First-principles data

orthorhombic Cd₄SSe₂Te (Cmmm) | GGA-PBEsol (remark: doubtful) | density 6.998 g/cm³
orthorhombic Lu₂MnNi₃Ge₄ (C222) | GGA-PBEsol | density 9.515 g/cm³ | mean distance to the nearest neighbour 2.454 Å | lattice constant a 5.555 Å | lattice constant b 9.853 Å | lattice constant c 5.557 Å | mean distance from Mn to its 4 nearest neighbours 2.305 Å
SrCaZn2Si2 (P-3m1) | r2SCAN meta-GGA | density 3.889 g/cm³ | mean distance to the nearest neighbour 2.715 Å | lattice constant a 4.237 Å | lattice constant c 8.642 Å | mean distance from the Ca site to its 12 nearest neighbours 3.185 Å
tetragonal La₄Pb₃SiO₄ (I4mm) | GGA-PBEsol | density 7.756 g/cm³ | mean distance to the nearest neighbour 2.600 Å | lattice constant a 5.730 Å | lattice constant c 16.55 Å | mean distance from the Si site to its 4 nearest neighbours 3.084 Å